Simulation summary

formula & symmetry & functional & result \\
\hline
IrSbTe & Pca21 & r2SCAN & ΔE_f -0.5 eV atom⁻¹ \\
C24H14 & P21/c & r2SCAN & electronic band gap at the r2SCAN level without SOC 0.92 eV \\
RbH2AsO3Se & Cm & r2SCAN + SOC & band gap E_g including spin-orbit coupling (r2SCAN) 3.26 eV \\
ZrRbS2F & P21/m & r2SCAN+rVV10 & Rb 4p electron count per atom (filled states) 6.0; occupied Rb 4p band centre relative to the VBM -9.57 eV; Zr 4d electron count per atom (filled states) 2.3; occupied Zr 4d band centre relative to the VBM -3.14 eV; S 3p electron count per atom (filled states) 4.8; occupied S 3p band centre relative to the VBM -1.57 eV \\
Ta2Y2C3 & C2/m & r2SCAN & interband ε_2 averaged over 800–2500 nm 17 \\
Ag4Au4Al & I4/mmm & r2SCAN & DOS(E_F) 0.27 per eV per atom \\
ScFe4Zn8 & I4/mmm & r2SCAN & cell volume per atom 14 Å³ per atom \\
Re2Cs2S5 & R-3c & r2SCAN+rVV10 & average atomic basin volume of cesium from Bader analysis 38.1 Å^3; average atomic basin volume of rhenium from Bader analysis 13.4 Å^3; average atomic basin volume of sulfur from Bader analysis 28.5 Å^3 \\
Sn2Zn3Au2 & P63/mmc & r2SCAN & cell volume per atom 20 Å³ per atom \\
Sn2Mg3Sr & C2/m & r2SCAN & lightness in the CIE L*a*b* color space 80; color coordinate a* 1; b* -2; C* value in CIELAB color space 2 \\
NaLa4Se5 & I4/m & r2SCAN+rVV10 & La 5d electron count per atom (filled states) 2.1; La 4f electron count per atom (filled states) 0.2; mean energy of the filled lanthanum 4f states measured from the Fermi level -2.71 eV; Se 4p electron count per atom (filled states) 4.6; mean energy of the filled selenium 4p states measured from the Fermi level -4.13 eV \\
Ga2CuNiY & I-4m2 & r2SCAN & electric field gradient V_zz at Y -0.67 ×10²¹ V/m²; asymmetry parameter of the electric field gradient at Y 0.00; electric field gradient V_zz at Ni -1.13 ×10²¹ V/m²; asymmetry parameter of the electric field gradient at Ni 0.00; magnitude of the Ni quadrupole coupling constant 4.43 MHz; highest-frequency Ni NQR line 2.21 MHz \\